Computed values

[r²SCAN] InGaZnO4 in a low-density amorphous state at 5.53 g/cm³, In atom (neighbours O at 2.03, 2.04, 2.06 and 2.09 Å; nearest metal Ga at 3.37 Å; 2.83 Å from the defect) at an O vacancy (charge +1; the missing O was bonded to 3 In and 1 Zn; nearest metals In at 1.9 Å, Zn at 2.2 Å, In at 2.5 Å, In at 2.8 Å and In at 2.9 Å) (remark: not checked against measurements; a learned potential made the glass; this method's Ga and In couplings were 30 to 70% too small in two measured radicals; the isotropic part lacks core polarization; this form is never the stable one in HSE06): isotropic ¹¹⁵In hyperfine coupling = 223 MHz, principal ¹¹⁵In hyperfine value (smallest in size) = 220 MHz, principal ¹¹⁵In hyperfine value (middle in size) = 221 MHz, principal ¹¹⁵In hyperfine value (largest in size) = 230 MHz